r2SCAN+rVV10 predicts that In2SnAs3 (#44) has a dNN(Sn–As) of 2.64 Å and a dNN(In–As) of 2.65 Å.
DFT-r2SCAN gives TbPtGe2 (#71) a nearest-neighbour spacing d(Ge–Ge) of 2.39 Å, a dNN(Pt–Ge) of 2.48 Å and a dNN(Tb–Ge) of 3.00 Å.
DFT-r2SCAN gives Fe3Pd12Cu (#123) a dNN(Fe–Pd) of 2.68 Å, a nearest-neighbour spacing d(Pd–Pd) of 2.72 Å and a dNN(Pd–Cu) of 2.73 Å.
r2SCAN+U predicts that LiNpICl4 (#12) has a dNN(Li–Cl) of 2.38 Å, a dNN(Np–Cl) of 2.57 Å and a dNN(Np–I) of 3.09 Å.